Computed values

compound  system  functional  result
isolated neutral B–Pd atom pair  lowest-energy state found, μ > 0 for Pd(δ+) polarity  scalar-relativistic r²SCAN  electric dipole moment μ(r = 0.9 Å) -0.44 D; electric dipole moment μ(r = 1 Å) -0.27 D; electric dipole moment μ(r = 1.1 Å) -0.08 D; electric dipole moment μ(r = 1.2 Å) 0.11 D; electric dipole moment μ(r = 1.3 Å) 0.32 D; electric dipole moment μ(r = 1.4 Å) 0.55 D
gaseous GeH2(SMe2)  name: (dimethyl sulfide)dihydridogermanium  ωB97M-V without VV10//ωB97X-D3(BJ)  permanent dipole moment 4.27 D
an isolated pair of neutral F and W atoms  lowest electronic state found, positive if the W end is positive  scalar-relativistic r²SCAN  electric dipole moment μ(r = 0.5 Å) -2.41 D; electric dipole moment μ(r = 0.6 Å) -5.36 D; electric dipole moment μ(r = 0.7 Å) -4.49 D; electric dipole moment μ(r = 0.8 Å) -3.94 D; electric dipole moment μ(r = 0.9 Å) -4.35 D; electric dipole moment μ(r = 1 Å) -3.53 D
gaseous TaCl4(OCH2CF3)  -  PBE0-D3(BJ)  permanent dipole moment 2.43 D; highest occupied molecular orbital (HOMO) energy -8.94 eV; computed HOMO–LUMO gap 6.01 eV; zero-point vibrational correction 139.4 kJ/mol; absolute entropy at 298 K (standard state) 513 J/(mol K); harmonic frequency of the strongest IR band 1217 cm⁻¹
gaseous InI3  -  PBE0-D3(BJ)  permanent dipole moment 0.01 D; highest occupied molecular orbital (HOMO) energy -7.87 eV; computed HOMO–LUMO gap 4.87 eV; zero-point vibrational correction 4.6 kJ/mol; absolute entropy at 298 K (standard state) 384 J/(mol K); harmonic frequency of the strongest IR band 230 cm⁻¹
gaseous AlCl(PH3)  name: chloro(phosphine)aluminium  ωB97M-V without VV10//ωB97X-D3(BJ)  permanent dipole moment 2.36 D
gaseous Sc(CH3N(CH3)NH)Cl2  -  ωB97X-D3(BJ)  total dipole moment 5.76 D
gaseous GaMe2(NEt2)  -  PBE0-D3(BJ)  permanent dipole moment 0.01 D; highest occupied molecular orbital (HOMO) energy -5.97 eV; computed HOMO–LUMO gap 5.64 eV; zero-point vibrational correction 552.2 kJ/mol; absolute entropy at 298 K (standard state) 470 J/(mol K); harmonic frequency of the strongest IR band 3120 cm⁻¹
isolated neutral K–Ge atom pair  lowest-energy state found, μ > 0 for Ge(δ+) polarity  scalar-relativistic r²SCAN  electric dipole moment μ(r = 0.2 Å) 0.08 D; electric dipole moment μ(r = 0.25 Å) -0.81 D; electric dipole moment μ(r = 0.3 Å) -2.82 D; electric dipole moment μ(r = 0.35 Å) -3.78 D; electric dipole moment μ(r = 0.4 Å) -4.88 D; electric dipole moment μ(r = 0.45 Å) -4.35 D
gaseous SnMe3(SiH3)  -  PBE0-D3(BJ)  permanent dipole moment 0.91 D; highest occupied molecular orbital (HOMO) energy -7.30 eV; computed HOMO–LUMO gap 6.92 eV; zero-point vibrational correction 347.1 kJ/mol; absolute entropy at 298 K (standard state) 431 J/(mol K); harmonic frequency of the strongest IR band 782 cm⁻¹
isolated neutral Nb–Cd atom pair  lowest-energy state found, μ > 0 for Cd(δ+) polarity  scalar-relativistic r²SCAN  electric dipole moment μ(r = 1.3 Å) -2.51 D; electric dipole moment μ(r = 1.4 Å) -2.41 D; electric dipole moment μ(r = 1.5 Å) -2.25 D; electric dipole moment μ(r = 1.6 Å) -2.11 D; electric dipole moment μ(r = 1.8 Å) -1.72 D; electric dipole moment μ(r = 2 Å) -1.13 D
gaseous GeH3Cl  name: chlorogermane  ωB97M-V without VV10//ωB97X-D3(BJ)  permanent dipole moment 2.04 D